First-principles data

According to r2SCAN, off-center C on W's site in WSi2 (I4/mmm) has a relaxation volume V_rel calculated with a supercell of 225 lattice sites of 0.9 Å^3, a shortest defect–Si distance of 1.78 angstrom, a distance of the C defect atom from the centre of its site of 1.17 angstrom and a Q_Bader(C), defect atom of -2.99 e.
According to r2SCAN+rVV10, a surface Ti atom (bonded to 7 Si, and to N of the adsorbate; 0.2 Å above the adsorbate-free surface's top heavy atom) beside reacted HfCp(NMe2)3 (split into C6H18HfN3 (on Si and Ti) and C5H5 (on Ti)) on clean C54-TiSi2(001) slab (θ = 0.64 nm⁻²) (remark: the thin slab distorts; the surface is metastable, as it has a lower form; other products may be lower) has a shortest Ti-Si bond distance of 2.61 angstrom, a maximum Ti–Si bond length of 2.86 angstrom and a bond length between surface Ti and adsorbate N of 2.16 angstrom.
At the PBEsol on HSE06 geometries level, Ga on Hf's site next to a vacancy of O in HfZrO4 (Pc) (polar orthorhombic phase, Hf and Zr in alternate (001) planes, charge +2, spin 1/2, on the O site with 2 Hf and 1 Zr at a mean 2.11 Å, about C1 symmetry, nucleus: Ga with 5 O at 1.88 to 2.12 Å, part of the defect, 2.01 Å from the atom with the most spin) (remark: the isotropic part lacks core polarization) shows an A_iso(⁶⁹Ga) of -65.7 MHz and an axial hyperfine coupling constant b of ⁶⁹Ga (with A∥ = a + 2b) of -0.91 MHz.
According to PBEsol (partly with r2SCAN force constants) + T-matrix, Mg_In in zinc-blende indium arsenide (#216) (charge state -1) (remark: not checked against measurements; the defect's scattering is probably a little low; a charged defect's resonance can depend on the cell's size; the change in the bonds probably reaches beyond the atoms calculated; the host's gap nearly or wholly closes in this functional) has a f_res,min from the phonon scattering phase shifts, sharp or broad resonance of 2.2 THz.
According to HSE06 on r2SCAN geometries, a Ga atom (bonded to 4 O; 3.92 Å from the defect) at an O vacancy with one H 2.0 Å away (charge -1; as H on metal; the missing O was bonded to 2 Ga and 2 Zn; the metals nearest to the vacant site are Ga at 1.5 Å, Zn at 1.6 Å, Ga at 2.0 Å, Zn at 2.7 Å and Zn at 2.8 Å) in amorphous Ga-Zn-O with Ga:Zn = 2:1 (remark: such values missed their lab check; a learned potential made the glass; metals trap two of the electrons) has a quadrupole interaction constant C_Q of the ⁷¹Ga nucleus of -20.5 MHz.
At the r2SCAN level, an O atom (bonded to 2 In and 2 Zn; 2.87 Å from the defect) at an O vacancy holding two H (charge 0; as two H on metals; the missing O was bonded to 3 In; nearest metals In at 1.9 Å, In at 2.3 Å, In at 2.4 Å, Zn at 3.2 Å and Zn at 3.3 Å) in amorphous In-Zn-O with In:Zn = 1:1 (remark: not checked against measurements; a learned potential made the glass; includes a lasting rearrangement of the glass; with the core hole its sign may differ) shows a ΔE_B(O 1s, initial state) with respect to the pristine-film O average of 0.05 eV and an initial-state O 1s core-level binding energy shift relative to the same atom in the defect-free structure of -0.02 eV.
At the r2SCAN level, H interstitial in amorphous In-Sn-Zn-O (In:Sn:Zn = 3:1:2) (averaged over all O with 2 In and 2 Sn nearest neighbours) (remark: a learned potential made the glass; not checked against measurements) shows an energy referenced to the average over O sites, charge +1 of 0.36 eV.
At the rev-vdW-DF2 level, phosphorus interstitial in the subsurface region of W(100) (P coverage of 1.2 atoms/nm², most favorable site 2.15 to 4.3 Å beneath the surface) (remark: metastable, as a structure with a displaced host atom lies over 1 eV lower) shows a maximum host-atom displacement of 0.90 angstrom and an E_strain(host) of 4.54 eV.
According to binary-encounter-Bethe (BEB) theory on G0W0 levels//ωB97X-D3(BJ), gaseous TeH(NEt2) (name: (diethylamido)hydridotellurium) (remark: not checked against measurements) has a ⟨σ_ion v⟩ for Maxwellian electrons at kT_e = 2 eV of 1e-15 m³/s, a ⟨σ_ion v⟩ for Maxwellian electrons at kT_e = 3 eV of 6.4e-15 m³/s, a ⟨σ_ion v⟩ for Maxwellian electrons at kT_e = 5 eV of 3.5e-14 m³/s and a ⟨σ_ion v⟩ for Maxwellian electrons at kT_e = 10 eV of 1.6e-13 m³/s.
According to r2SCAN, the substitutional-interstitial Mn-H pair (Mn on the Ir site) in iridium (Ir) (#225) (1.98 Å pair in a 108-site cell, 4 host atoms common to both first shells, H–Ir coordination number 5) has a minimum H-Ir distance of 1.95 angstrom.
According to r2SCAN with half a core hole, an O atom (of a hydroxyl; neighbours In at 2.22 Å (which has 5 O), In at 2.30 Å (6 O), In at 2.38 Å (6 O); H at 0.980 Å; 0.98 Å from the defect) at interstitial H (charge +1; as a hydroxyl; nearest metals In at 2.4 Å, In at 2.6 Å, In at 2.7 Å, In at 2.9 Å and In at 3.0 Å) in amorphous In2O3 (smeared by 1 eV, energy axis anchored to the peak position measured for ZnO) (remark: such values missed their lab check; a learned potential made the glass) has an O K-edge absorption onset at a cross section of 0.25 Mb of 532.91 eV, a center of mass of the O K-edge XAS spectrum between 528 and 548 eV of 539.76 eV, a 1st peak energy in O K-XANES (of 2 peaks) of 535.0 eV and an energy of the 2nd of 2 peaks in the O K-edge XANES of 538.5 eV.
According to r2SCAN+rVV10, the ligand transfer F* + B(CH3)3 → CH3* + BF(CH3)2, which hands CH3 to a top Hf atom (originally bonded to 5 F and 1 O) on amorphous-phase HfO2, θ(F) = 6.7 nm⁻² (A = 1.19 nm² per surface cell) (remark: one patch of a glass that a learned potential made; the surface is metastable, as it has a lower form) has a ΔE_ZPE for the barrier measured from the adsorbed state of -0.04 eV, a zero-point energy correction to the transition-state energy, relative to the separated reactants of 0.05 eV, a ΔZPE of adsorption before reaction of 0.09 eV and a ZPVE correction to ΔE_rxn (separated products relative to separated reactants) of -0.02 eV.
According to LAK on r2SCAN geometries, an O atom (bonded to 1 In and 2 Ga at 1.83 to 2.13 Å) in amorphous In-Ga oxide (In:Ga = 1:5) (defect-free, quenched sample 7) (remark: such values missed their lab check; a learned potential made the glass; the sign means little, as η is near 1) has a C_Q(¹⁷O) of -3.79 MHz.
At the rev-vdW-DF2//r2SCAN+rVV10 level, the removal of one surface atom as AsH3(g) on initially bare GaAs(110), after adsorbing 5.9 H per nm² (1.35 nm² cell) (remark: not checked against measurements; an upper bound) shows a ΔE_rem (minimum over sites found, any ligands supplied by the surface) of 2.07 eV.
According to ωB97M-V//ωB97X-D3(BJ), the gas-phase ligand exchange Ti(C2H5)Cl3 + Zn(C2H5)2 → Ti(C2H5)2Cl2 + Zn(C2H5)Cl (remark: not checked against measurements; the saddle lies below the separated products; a lower saddle may exist) has a ΔH‡(298 K) relative to separated reactants on the singlet surface of 1.1 kJ/mol.
At the RPBE//rev-vdW-DF2 level, Co(CH2CHCH2)(CO)3 on the Co/Si-terminated (100) surface of CoSi at an initial Cl coverage of 6.4 atoms nm⁻² (lateral cell area: 1.56 nm²) (remark: the same calculation in rev-vdW-DF2 missed its lab check on clean surfaces; the surface itself rearranges; the layer rearranges into a higher form than its reference, and a lower one may exist) shows an adsorbate binding energy (negative = attractive) of 2.39 eV.
At the r2SCAN level, Na at the Cu(111)/Ru(0001) coincidence interface (solute coverage 1 atom per 0.72 nm², 13:12 coincidence cell, 16.1° rotation, Ru strained -2.7% and -2.7%) (remark: this method missed its lab check; an idealized interface, with no sites tried inside the Ru; the conductor would break within itself first) shows a solute-induced change in the work of separation per solute atom in the Rice-Wang model, solute on the Cu side after fracture (negative = embrittling) of -2.35 eV and a change in work of separation per area for cleavage that leaves the solute on copper of -0.52 J/m^2.
At the RPBE//rev-vdW-DF2 level, the reaction Mo(OH)Cl4* + H* → MoCl4* + H2O* on Mo/Si-terminated tetragonal MoSi2(110) (remark: the saddle is only one stage's, and another may be higher; DFT didn't follow the whole path) shows an E_act vs. separately adsorbed reactants of 1.08 eV.
According to LAK on r2SCAN geometries, an O atom (bonded to 1 In and 3 Zn; 3.97 Å from the defect) at an O vacancy holding one H (charge -1; as H on metal; the missing O was bonded to 3 In and 1 Ga; nearest metals Ga at 1.8 Å, In at 2.2 Å, In at 2.4 Å, In at 2.5 Å and Ga at 3.4 Å) in a-In–Ga–Zn–O with cation ratio In:Ga:Zn = 2:1:2 (remark: such values missed their lab check; a learned potential made the glass; it may ionize in a larger cell; metals trap two of the electrons, and in HSE06 such forms are almost never as stable as charge +1) has a C_Q(¹⁷O) of 1.14 MHz.
According to rev-vdW-DF2, CH3CNCH3 adspecies on the Al termination of NiAl(100) has a shortest C-Al distance (adsorbate C, surface Al) of 2.07 angstrom, a shortest N-Al distance (adsorbate N, surface Al) of 2.00 angstrom, an intra-adsorbate C–C bond length of 1.52 angstrom and a d_max(C-N) within the adsorbate of 1.55 angstrom.
According to r2SCAN+rVV10, 22.4 H/nm² adsorbed on the initially bare 4H-SiC (11-20) surface (A = 1.07 nm² per surface cell) (remark: a rebuilt layer, which a real surface needn't reach; from a provisional projection) has an initial-state average ICOHP of the back bonds to C left unbroken, for surface Si that gains 1 added H neighbors of -8.52 eV and a back-bond strength as mean ICOHP after modification, intact Si–C bonds of surface Si bonded to 1 added H of -7.15 eV.
At the binary-encounter-Bethe (BEB) theory on G0W0 levels//ωB97X-D3(BJ) level, gaseous ClO2F (name: fluorodioxochlorine) (remark: not checked against measurements) shows a ⟨σ_ion v⟩ for Maxwellian electrons at kT_e = 2 eV of 3e-17 m³/s, a ⟨σ_ion v⟩ for Maxwellian electrons at kT_e = 3 eV of 4.2e-16 m³/s, a ⟨σ_ion v⟩ for Maxwellian electrons at kT_e = 5 eV of 4.2e-15 m³/s and a ⟨σ_ion v⟩ for Maxwellian electrons at kT_e = 10 eV of 3.1e-14 m³/s.
At the LDA on r2SCAN+rVV10 geometries level, a t-ZrO2 (110) slab in vacuum (P42/nmc, 6 cation layers) (1 adsorbed H2O per face per 26 Å² surface unit cell, indices based on a 3.6 × 3.6 × 5.2 Å unit cell) (remark: the same calculation in r2SCAN+rVV10 missed its lab check; the bare film is only metastable; it may have no barrier to the lower form; only metastable) shows an average adsorption energy E_ads per H2O molecule, referenced to the clean slab (negative if favourable) of -2.373 eV.
According to r2SCAN+rVV10, P_i in zinc-blende cadmium telluride (#216) has a Bader charge on P for defect charge state q = +2 of -0.12 e, a Bader charge on P for defect charge state q = +1 of -0.31 e, a Bader charge on P for defect charge state q = 0 of -0.58 e and a Bader charge on P for defect charge state q = -1 of -0.68 e.
According to r2SCAN+rVV10, the added Zr atom (originally bonded to 6 F) carrying 1 DME (DME = 1,2-dimethoxyethane) on β-ZrF4(100) with one added ZrF4 unit (1.54 nm² cell) has a Bader charge of the Zr atom of 2.86 e, a net Bader charge of all ligands of 0.21 e, an outward atomic displacement of Zr of 0.05 angstrom, a minimum Zr-surface bond length of 2.00 angstrom and a number of bonds still linking the Zr atom to the surface of 4.
According to ωB97M-V//r2SCAN+rVV10, the ligand transfer F* + Al(C2H5)3 → C2H5* + AlF(C2H5)2, which hands C2H5 to a top Al atom (originally bonded to 2 O and 2 F) on amorphous-phase Al2O3, θ(F) = 7.2 nm⁻² (A = 1.11 nm² per surface cell) (remark: r2SCAN+rVV10 missed its lab check on barriers; a higher saddle may lie on the way; a more strongly bound state lies off this path; one patch of a glass that a learned potential made; the surface is metastable, as it has a lower form) has an effective barrier including desorption, defined as the largest rise from any state to a later state of 1.45 eV.
At the r2SCAN level, a Zn atom (with a share of the trapped electrons; neighbours O at 1.94, 2.08 and 2.32 Å; H at 1.75 Å; nearest metal Ga at 2.53 Å; 1.33 Å from the defect) at an O vacancy holding one H (charge -1; as H on metal; the missing O was bonded to 1 In, 1 Ga and 2 Zn; nearest metals Zn at 1.3 Å, Ga at 1.9 Å, Zn at 1.9 Å, In at 2.6 Å and Ga at 3.2 Å) in amorphous InGaZnO4 (cooled at 3 K/ps) (remark: a learned potential made the glass; it may ionize in a larger cell; metals trap two of the electrons, and in HSE06 such forms are almost never as stable as charge +1) shows an additional s electron count in the atom's sphere compared with its defect-free value of 0.05.
According to r2SCAN+rVV10, a single Ge adatom on the Re(0001) surface (remark: this method missed its lab check on barriers) has an E_d (hopping, easiest direction) of 0.198 eV.
According to r2SCAN+rVV10 on rescaled r2SCAN geometries, one boron atom captured by a single vacancy in tantalum (Ta) (#136) (lowest-energy Ta site, thermal-equilibrium vacancies, p(B2H6) = p(H2) = 1 bar, no compound formed) (remark: not checked against measurements) has a log10 of the equilibrium concentration of dissolved B in atoms per host atom at 100 °C of -4.7.
According to r2SCAN+rVV10//rev-vdW-DF2, the conversion of adsorbed Hf(NH3)F2 to adsorbed Hf(NH2)(HF)F on the Hf/N-terminated HfN(100) surface (remark: the same calculation in rev-vdW-DF2 missed its lab check; the path's real top is probably higher; probably too high; only an estimate, as no saddle converged) has a transition-state energy relative to the adsorbed reactant of 2.68 eV.
According to RPBE on r2SCAN geometries, tin in place of an ruthenium atom in amorphous Ru72B28 (averaged over sites) (remark: not checked against measurements; a learned potential made the glass; some hops differ from the host atom's; sites were chosen for an easy hop of the host's atom) has a vacancy binding energy, E_b, with a neighbouring Ru vacancy (positive if attractive) of 0.46 eV.
According to ωB97M-V//ωB97X-D3(BJ), the gas-phase dissociative electron attachment e⁻ + Hf(NMe2)3(SMe) → Hf(NMe2)3⁻ + SMe (remark: not checked against measurements) has an E_th (thermochemical, 0 K) of 4.03 eV.